## ScAgSe2 (#160)
r2SCAN+D3(BJ)-ATM results
one-third of the trace of the high-frequency dielectric tensor: 8.417
direction-averaged n(0): 2.901